Simulation summary

Compound	Space group	Case	Theory	Remark	Result
amorphous Al2O3 with 7.2 OH per nm²	-	reaction C11H19O2* + H* → Hthd at a full inhibitor layer of 2,2,6,6-tetramethyl-3,5-heptanedione (enol) (bound by Hthd + OH* → C11H19O2* + H2O; 1.8 per nm²), 1.11 nm² cell	transition-state theory on optB88-vdW//r2SCAN+rVV10	r2SCAN+rVV10 missed its lab check on layers' densities and losses; one patch of a glass that a learned potential made; the slab has a lower form	Ea for desorption of the gaseous product (Arrhenius, 250 °C) 1.76 eV; common logarithm of k_des in s⁻¹ for the volatile product at 250 °C 1.5
individual Au atom on the (111) surface of Ni	-	-	RPBE	the same calculation in r2SCAN+rVV10 missed its lab check on metal adatoms	atomic adsorption energy with respect to the isolated atom (negative means binding) -2.543 eV
OH-terminated amorphous SiO2 (4.1 OH nm⁻²)	-	full inhibitor layer of butyltrihydroxysilane (bound by Si(nBu)(OH)3 + H* → SiC4H11O2* + H2O), 1.45 nm² cell, 2.8 molecules per nm²	r2SCAN+rVV10	one patch of a glass that a learned potential made; the slab has a lower form	diameter of the largest hole left once the weakest-bound molecule is removed 3.5 angstrom; vdW surface coverage fraction 0.89; maximum opening diameter 2.5 angstrom; mean vertical distance from the surface to the molecules' topmost atoms 4.8 angstrom
wurtzite AlN	P63mc	As on Al's site, neutral, 1e20 defects/cm³	PBEsol (partly with r2SCAN force constants) + T-matrix and Boltzmann transport	the same calculation in r2SCAN missed its lab check	mean inverse phonon lifetime at 2 THz from the defect mass difference alone 0.51 ns⁻¹; mean inverse phonon lifetime at 3 THz from the defect mass difference alone 3.6 ns⁻¹; mean inverse phonon lifetime at 4 THz from the defect mass difference alone 20 ns⁻¹; mean inverse phonon lifetime at 6 THz from the defect mass difference alone 150 ns⁻¹; mean inverse phonon lifetime at 8 THz from the defect mass difference alone 60 ns⁻¹; mean inverse phonon lifetime at 12 THz from the defect mass difference alone 51 ns⁻¹
monoclinic ZrO2(-111), hydroxylated (4.5 bridging OH per nm²)	-	reaction O-H* + Hf(NO3)4 → O-Hf(NO3)3* + HNO3, 1.33 nm² cell, gas at 10 Pa	transition-state theory on optB88-vdW//r2SCAN+rVV10	not checked against measurements	Ea for desorption of the gaseous product (Arrhenius, 250 °C) 0.86 eV; common logarithm of k_des in s⁻¹ for the volatile product at 250 °C 10.1
reaction [Ag(H2O)5]⁺ + C3H4N2 ⇌ [Ag(C3H4N2)(H2O)2]⁺ + 3 H2O in water	-	ligand, in any protonation state: imidazole	DLPNO-CCSD(T)/CBS//B3LYP-D4 plus ωB97M-V/SMD solvation with no outer waters	the same calculation in ωB97M-V/SMD missed its lab check; the method's mean absolute error on like measurements is 9.5 log units; a structure keeps a stray imaginary mode	binding constant expressed as log10 K at 25 °C 8.0
SiBr3I* → SiBr2I* + Br* on the Si-terminated tetragonal MoSi2(112) surface	-	-	rev-vdW-DF2	-	length of the breaking Si-Br bond in the transition state 3.36 angstrom; abs(ν_imag) at the TS, rigid slab 21 1/cm; net charge on the adsorbate at the saddle point (Bader partitioning) -1.07 e; ΔZPE‡ (forward) 0.00 eV
TiSi2	Fddd	slip by 1/2[1-10] on (001), between atomic planes 2.13 Å apart, axes b < a < c	LDA on r2SCAN geometries	not checked against measurements	unstable stacking fault energy γ_usf with in-plane relaxation also allowed 1327 mJ/m²
amorphous In-Ga-Zn-O (In:Ga:Zn = 5:1:3)	-	In atom (bonded to 5 O; 2.81 Å from the defect) at interstitial H (charge -1; as a hydroxyl; nearest metals Ga at 2.4 Å, Ga at 2.6 Å, Zn at 2.6 Å, In at 2.7 Å and In at 2.8 Å)	r2SCAN	not checked against measurements; a learned potential made the glass; it may ionize in a larger cell; metals trap two of the electrons, and in HSE06 such forms are almost never as stable as charge +1; includes a lasting rearrangement of the glass; without the cell's charged background, about 0.2 eV higher per unit of positive charge; with the core hole its sign may differ	initial-state ΔBE(In 1s) vs. the In mean in the defect-free film -0.24 eV; ΔEB(In 1s, initial state) with respect to the same site in the defect-free cell -0.01 eV
RuO(cymene) adsorbed on Ru(10-15)	-	cymene: p-cymene	rev-vdW-DF2	a bond is so stretched that an adsorbate may be little more than its pieces	q_ads (Bader) -0.96 e; work function change upon adsorption at one adsorbate per 1.69 nm² -0.70 eV; highest-frequency harmonic mode of the adsorbate 3076 1/cm
(Zn, H) co-doped anatase TiO2 (1 Zn_Ti + 2 H_i in 8 f.u.)	-	lowest arrangement found, stress-free, space group P1, the ideal anatase cell's axes a ≤ b, single domain at 0 K and fixed strain	PBEsol	the same calculation in r2SCAN+rVV10 missed its lab check	mean static relative permittivity 53.4; static dielectric constant ε0 in the a direction 72.0; εb(0) 64.1; static dielectric tensor component εcc 24.1
Si(111) with every top Si atom bearing a single H	-	etch step (*Si)SiH3 + H2O(g) → *SiH + SiH3(OH)(g) (H2O breaking the last Si-Si back bond), 1.15 nm² cell	transition-state theory on ωB97M-V//r2SCAN+rVV10	r2SCAN+rVV10 missed its lab check on barriers	log10(rate/s⁻¹) per free site, from the gas at 1 Torr and 25 °C -21.2; log10(rate/s⁻¹) per free site, from the gas at 1 Torr and 250 °C -11.2; log10(rate/s⁻¹) per free site, from the gas at 1 Torr and 600 °C -5.7; log10 of the kinetic constant in s⁻¹ for the adsorbed molecule passing over the barrier at 25 °C -14.6
polar Pca2₁ phase of HfO2 with 12.5 cat.% Cr and compensating vacancies on 3.12% of O sites	-	stress-free, one quasi-random Hf28Cr4O62 cell	r2SCAN	not checked against measurements	mean optical dielectric constant 4.80
H-loss step Hf(NH)(a) → HfN(a) + H(a) on the Hf/N-terminated HfN(100) slab	-	-	RPBE//rev-vdW-DF2	the program warned about an electronic state; the barrier may be too low, as DFT didn't follow the whole path	barrier height from the adsorbed reactant to the transition state 0.94 eV
bare Pt(111)	-	one impact of a neutral 6.8 eV Xe atom, incident at 30° from the normal, on a line that passes 1.34 Å from Pt at the top and 1.09 Å from Pt at the top, slab at 0 K, depths below the host's highest atom, negative above it	r2SCAN molecular dynamics	one trajectory, not a mean	rise in potential energy 395.5 fs into the simulation 1.36 eV
Hf0.5Zr0.5O2, polar orthorhombic phase (Pca21)	-	clamped to the polar phase's (111) plane at +1% biaxial strain, in its own lowest orientation, one quasi-random Hf16Zr16O64 cell	PBEsol	not checked against measurements	smallest pseudocubic lattice constant 5.055 angstrom; median of the three pseudocubic lattice parameters 5.072 angstrom; pseudocubic long-axis length 5.266 angstrom
Si-O bond breaking by H3PO4(aq) in SiO2 modeled as a Si(OSiH3)F2-OSiH3 cluster	-	3 further explicit waters, etchant at 1 mol/L, associative path	PBE0-D3(BJ)/SMD//B3LYP-D4	this method missed its lab check; the change with temperature is unreliable	log10 of the Eyring rate constant per bond (s⁻¹) at 80 °C and 1 M etchant 2.2; log10 of the Eyring rate constant per bond (s⁻¹) at 160 °C and 1 M etchant 2.1
bare TiN(100)	-	tetraisopropoxohafnium adsorbed, 1.78 nm² cell	optB88-vdW//r2SCAN+rVV10	not checked against measurements	adsorption energy for molecular (undissociated) adsorption, negative if favorable -3.85 eV
the aqueous reaction Si(OCH3)3(CH2CH2CH3) + H2O → Si(OH)(OCH3)2(CH2CH2CH3) + CH3OH	-	undissociated molecules at 1 mol/L in pure water, no explicit solvent	PBE0-D3(BJ)/SMD//B3LYP-D4	checked against only a few measurements	free-energy change ΔG from reactants to products at 25 °C -9.7 kJ/mol
gas-phase ion-pair formation e⁻ + Mg(allyl) → Mg⁺ + allyl⁻ + e⁻	-	-	PBE0-D3(BJ)//ωB97X-D3(BJ)	not checked against measurements	thermodynamic threshold energy at 0 K 7.81 eV
Ta	#229	in tension along [210], other stresses relaxed	RPBE	not checked against measurements	ε_eng at peak tensile stress 17.5 %
SiO2 glass with six Si atoms per OH group (represented by Si36O75H6)	-	one He atom, at one cell's lowest site, centred 3.2 Å from the nearest atom of the undisturbed glass, closest contacts He to O 3.20 Å and He to O 3.21 Å, at rest	r2SCAN+rVV10	the glass is a bond-switching model	highest harmonic frequency of the guest (host atoms fixed) 80 1/cm; 2nd highest harmonic frequency of the guest (host atoms fixed) 80 1/cm
a regular Si-O bond near the interface of amorphous SiO2 on amorphous InGaZnO4	-	0.1 Å into the amorphous InGaZnO4 from interface 2, total charge 0, reaction: Si-O + H2O → Si-OH + H-O	r2SCAN	one path at one site in one model; the products have a lower arrangement; not checked against measurements	reverse barrier 1.00 eV; ΔE = E_final − E_initial 0.56 eV
reaction of Rh(CH2CHCH2)3(g) with 51/2 O3(g) to give Rh(s), 9 CO2(g), 51/2 O2(g) and 15/2 H2O(g)	-	-	optB88-vdW//rev-vdW-DF2	this method missed its lab check, putting depositions too far uphill	electronic energy change of the reaction, ΔE -89.11 eV; Gibbs reaction energy at 200 °C, all gases at 1 bar each -99.29 eV; Gibbs reaction energy at 300 °C, all gases at 1 bar each -101.52 eV; Gibbs reaction energy at 400 °C, all gases at 1 bar each -103.69 eV
amorphous In-Zn mixed oxide with a molar In-to-Zn ratio of 1:3	-	O atom (bonded to 1 In and 3 Zn; 3.45 Å from the defect) at an O vacancy holding one H (charge -1; as H on metal; the missing O was bonded to 1 In and 3 Zn; nearest metals Zn at 1.5 Å, Zn at 1.7 Å, Zn at 1.8 Å, Zn at 2.6 Å and Zn at 2.9 Å)	r2SCAN	not checked against measurements; a learned potential made the glass; metals trap two of the electrons, and in HSE06 such forms are almost never as stable as charge +1; without the cell's charged background, about 0.2 eV higher per unit of positive charge; with the core hole its sign may differ	initial-state ΔBE(O 1s) vs. the O mean in the defect-free film 0.35 eV; ΔEB(O 1s, initial state) with respect to the same site in the defect-free cell 0.31 eV
hydrogenated amorphous silicon (a-Si:H) containing 10% hydrogen (H12Si108 supercell)	-	one Ar atom, at one cell's lowest site, centred 2.57 Å from the nearest atom of the undisturbed glass, closest contact Ar to H 2.65 Å	rev-vdW-DF2 on r2SCAN+rVV10 geometries	not checked against measurements; a learned potential made the glass	energy of solution from the gas phase (negative if energetically favourable) -0.22 eV
CoSi2	#225	freestanding 1.77-nm-thick (100)-oriented thin film, 13 atomic layers, both faces Si-terminated	PBEsol on rescaled r2SCAN geometries	-	density of states at the Fermi level 0.412 states/(eV atom)
bare Cu(111) facet	-	reaction WCl5 → WCl4* + Cl* (dissociative adsorption), 0.88 nm² cell	transition-state theory on rev-vdW-DF2//r2SCAN+rVV10	r2SCAN+rVV10 missed its lab check on barriers	log10[k(100 °C)/s⁻¹], starting from the adsorbed state 9.5; log10[k(200 °C)/s⁻¹], starting from the adsorbed state 10.1; log10[k(300 °C)/s⁻¹], starting from the adsorbed state 10.6; log10[k(400 °C)/s⁻¹], starting from the adsorbed state 10.9
near-interface V_O in a Hf0.5Zr0.5O2/SiO2/Si(001) heterostructure	-	1.8 Å into the amorphous Hf0.5Zr0.5O2 from interface 3, the second interface of SiO2 with Hf0.5Zr0.5O2, at a site bonded to 1 Hf + 1 Si	r2SCAN	one site in one model; not converged with the cell's size; a lower structure may be missing; the same calculation in HSE06 missed its lab check	U_eff (q = +1) -2.45 eV
ZrO2 in the tetragonal P42/nmc phase with 9.38% germanium substitution on the cation sublattice	-	stress-free, one quasi-random Zr29Ge3O64 cell	r2SCAN+rVV10	-	mean Bader net atomic charge on germanium 2.49 e; mean Bader net atomic charge on zirconium 2.70 e; mean Bader net atomic charge on oxygen -1.34 e
clean tantalum (110) versus OH-terminated amorphous SiO2 (4.1 OH/nm²)	-	initial uptake of MoOCl4 with no inhibitor, precursor at 10 Pa	transition-state theory on rev-vdW-DF2//r2SCAN+rVV10 (no better than guessing on published processes)	this method missed its lab check on sticking probabilities; first steps on ideal surfaces, not a film's selectivity; one patch of a glass that a learned potential made; the slab has a lower form; this approach missed its lab check on selectivity; uptake on Ta(110) may be too high	log10 of the ratio of the uptake rate on Ta(110) to that on SiO2 at 250 °C 2.3; log10 of the ratio of the uptake rate on Ta(110) to that on SiO2 at 400 °C 2.9; log10 of the ratio of the uptake rate on Ta(110) to that on SiO2 at 550 °C 3.2
gas-phase dissociative ionization e⁻ + Si(nPr)F2 → SiF2⁺ + nPr + 2 e⁻	-	-	B2GP-PLYP-D3(BJ)//ωB97X-D3(BJ)	not checked against measurements	thermodynamic threshold energy at 0 K 12.28 eV